Computed values

Sc3GaO6 in Ia-3
functional: r2SCAN+rVV10
shear modulus: 83 GPa
Young's modulus: 217 GPa

manganese gallium tantalum fluoride (MnGa7Ta8F48) in P1, #1
functional: r2SCAN meta-GGA
shear modulus: 6 GPa
Young's modulus: 14 GPa

manganese silicide (Mn2Si) in Pnma, #62
functional: r2SCAN meta-GGA
shear modulus: 74 GPa
Young's modulus: 189 GPa

ordered Cd0.25Zn0.75Te in I-42m, #121
functional: r2SCAN meta-GGA
shear modulus: 22 GPa
Young's modulus: 56 GPa

zirconium vanadium carbide (ZrV2C) in Cmmm, #65
functional: r2SCAN+rVV10
shear modulus: 64 GPa
Young's modulus: 169 GPa

CoTi7C16O48 in P-1, #2
functional: r2SCAN meta-GGA
shear modulus: 27 GPa
Young's modulus: 64 GPa

Sc12Ni6In in Im-3
functional: r2SCAN meta-GGA
shear modulus: 37 GPa
Young's modulus: 96 GPa

Sm2Cu5Al5 in Pmmm
functional: r2SCAN meta-GGA
shear modulus: 71 GPa
Young's modulus: 175 GPa

Ca2AuP in R-3m
functional: r2SCAN+rVV10
shear modulus: 25 GPa
Young's modulus: 62 GPa

titanium indium carbide (Ti4In2C) in Pnnm, #58
functional: r2SCAN meta-GGA
shear modulus: 57 GPa
Young's modulus: 146 GPa

CoSbSe in P2/m, #10
functional: r2SCAN meta-GGA
shear modulus: 59 GPa
Young's modulus: 147 GPa

Hg8Cd3IrTe8S4 in Cm
functional: r2SCAN+rVV10
shear modulus: 10 GPa
Young's modulus: 28 GPa